Calculated properties

Q: What does r²SCAN on r²SCAN+rVV10 geometries give for an isolated slab with 6 metal-atom layers built from bulk P42/nmc HfO2 in the (110) orientation (indexed on a 3.6 × 3.6 × 5.2 Å cell, with 2 HCl taken up on each face per 26 Å² cell) (remark: not checked against measurements)?
A: The total energy of the corresponding bulk phase relative to the bulk m-phase (P21/c) is 147.5 meV per cation.